Simulation summary

t-Hf₀.₅Zr₀.₅O₂ (101) slab in vacuum (P42/nmc, 6 cation layers), indexed on a 3.6 × 3.6 × 5.2 Å cell, Hf and Zr in alternate planes, bare, doped with 1 Ta for Hf and 1 N for O per 45 Å² cell, dopants in the outermost cation layer; r²SCAN+rVV10 (remark: not checked against measurements; the doped film is only metastable); mean effective coordination number of Ta 5.4; mean bond length of Ta 2.002 Å; mean Bader charge of Ta 2.91 e; mean number of cations bound to N 4; mean bond length of N 2.120 Å; mean Bader charge of N -1.67 e